Simulation summary

At the PBEsol level, Ga2AlAsSe3 (Cm) shows a formation energy per atom of -0.55 eV per atom.
At the PET-OMat-S (machine-learned potential) level, Mn3CrAl4B4 (Cm) shows a formation energy per atom of -0.39 eV per atom.
At the LDA level, the (001) surface of Ti2As (I4/mmm) (14.1 Å film) shows a work function Φ of 3.49 eV.
At the PBEsol level, the (11-20) surface of Y2TeS (R3m) (9.9 Å film) shows a work function Φ of 3.22 eV.
At the r2SCAN+SOC level, As substituting for Si in Ir3NiSi2 (P-4m2) (1 in 8) (remark: doubtful: it includes the strain energy of another functional's geometry) shows a substitution energy E_sub of 1.26 eV.
At the PBEsol level, trigonal Pd2Te3 (P-3m1, trigonal) shows a density of states N(E) averaged over approximately E_F ± 0.4 eV of 0.503 states/eV per atom.
At the MGGAC level, the (0 0 1) surface plane of tetragonal HfZrGa2 (I-4m2, tetragonal) (10.1 Å thin film) shows a work function Φ of 3.12 eV.
At the r2SCAN+D3(BJ)-ATM level, tetragonal V5RuGa2 (P-4m2, tetragonal) shows a density of states N(E) averaged over approximately E_F ± 0.4 eV of 0.951 states/eV per atom.